DFT results

| Formula | Space group | Functional | Result |
|---|---|---|---|
| ScSi2O6 | P3 | r2SCAN meta-GGA | volume 13.8 Å^3/atom |
| BiRuTaO7 | #186 | r²SCAN+rVV10 | max. atomic moment 0.69 Bohr magnetons; magnetic polarization J 0.00 T; ferromagnetic stabilization energy relative to the lowest competing magnetic order -7 meV per magnetic atom |